Simulation summary

Formula	Space group	System	Theory	Remark	Result
CuCl on Al-terminated θ-CuAl2(001)	-	-	rev-vdW-DF2	this method missed its lab check on binding energies; some starts fell apart, so it may be short-lived	harmonic free energy of adsorption at 10 Pa (200 °C) -2.13 eV; harmonic free energy of adsorption at 10 Pa (300 °C) -1.89 eV; harmonic free energy of adsorption at 10 Pa (400 °C) -1.65 eV
SiO2 glass with six Si atoms per OH group (represented by Si36O75H6)	-	reaction Si-O + HCl → Si-Cl + H-O of one molecule with one Si-O bond, local geometry of one site selected for a low transition state: Si–O 1.61 Å, Si–O–Si 140°, 4 O nearest neighbours at the attacked Si, 2 Si at the leaving O	r²SCAN+rVV10	this method missed its lab check on reaction energies; the glass is a bond-switching model	reaction energy (from the free gas and the empty glass, negative if favourable) 0.33 eV
rutile-type TiO2	-	(001) thin film with 25% of the strain needed to lattice-match RuO2, P42/mnm structure, referred to ideal rutile axes a ≤ b	PBEsol on r²SCAN+rVV10 geometries	this method missed its lab check	optical permittivity along a 7.47; optical permittivity along b 7.47; optical permittivity along c 8.81
gas-phase dissociative electron attachment e⁻ + TaF4(OtBu) → TaF3(OtBu)⁻ + F	-	-	ωB97M-V//ωB97X-D3(BJ)	not checked against measurements	thermochemical threshold energy at 0 K 4.58 eV
gas-phase dissociative ionization e⁻ + Sb(vinyl)Cl2 → SbCl2⁺ + C2H3 + 2 e⁻	-	-	r²SCAN-D4//ωB97X-D3(BJ)	not checked against measurements	thermochemical threshold energy at 0 K 10.93 eV
4H-SiC	P6_3mc	O–Si defect pair (O_i–Si_C), 4H polytype, charge +2, C1 symmetry, local vibrational mode: the 3rd highest of 5, in a phonon gap	r²SCAN	-	share of the mode's kinetic energy (on a C 2.32 Å from the defect's Si) 0.20; share of the mode's kinetic energy (on a C 2.04 Å from the defect's Si) 0.18; share of the mode's kinetic energy (on the defect's Si) 0.15; share of the mode's kinetic energy (on a Si 2.10 Å from the defect's Si) 0.08; share of the mode's kinetic energy (on a nearby C, the higher in share of 2 such) 0.06; share of the mode's kinetic energy (on the defect's O) 0.03
adsorbed SnCl4 on alpha-cristobalite SiO2(101), 4.9 single SiOH/nm²	-	undissociated, 0.61 molecules/nm²	r²SCAN+rVV10	-	shortest bond from adsorbate Sn to surface O 2.36 Å; shortest hydrogen bond (O-H···Cl, from the surface's H to the acceptor) 2.35 Å; largest change in Sn-Cl bond length on adsorption 0.047 Å
gaseous 1,2,4,5-C6H2F4	-	name: 1,2,4,5-tetrafluorobenzene	ωB97M-V//ωB97X-D3(BJ)	-	C 2p share of the orbital emptied by vertical ionization 73 %; F 2p share of the orbital emptied by vertical ionization 23 %; share of the orbital emptied by vertical ionization that lies outside the free atoms' occupied shells 5 %; root-mean-square radius of the orbital emptied by vertical ionization 1.9 Å
stepped Mo(110) with a close-packed step and a single Mo adatom	-	-	r²SCAN+rVV10	the slab's magnetism may be an artefact	energy at the step's foot relative to the terrace -0.592 eV
SiOC(CH3)(CHC(CH3)(O)) adsorbed at the Si-terminated (111) face of NiSi2	-	-	rev-vdW-DF2	-	shortest bond from adsorbate O to surface Si 1.70 Å; shortest bond from adsorbate C to surface Si 2.02 Å; shortest bond from adsorbate Si to surface Si 2.38 Å; shortest bond from adsorbate Si to surface Ni 2.47 Å; longest C-C bond length within the adsorbate 1.53 Å; longest C-O bond length within the adsorbate 1.44 Å
gas-phase electron-impact dissociative ionization C2H5 + e⁻ → CH2⁺ + CH3 + 2e⁻	-	parent molecule: ethyl radical	PBE0-D3(BJ)//ωB97X-D3(BJ)	not checked against measurements	thermochemical threshold energy at 0 K 14.73 eV
(0001) face of beta-Si3N4 carrying 6.0 NH2 and 6.0 NH groups per square nanometer	-	etch step (*N)2(*NH)Hf(NH2) + HF(g) + H2O(g) → (*N)2(*NH)HfF + H2O(g) + NH3(g) (HF replacing NH2, with H2O as the proton's relay; Hf in place of the reacting Si atom; the site also has a dative bond to *NH), A_cell = 1.50 nm²	r²SCAN+rVV10	the saddle covers only a later part of the step; the saddle may be that of another motion; so low a frequency is only rough	lower bound on the transition state's imaginary frequency 71 cm-1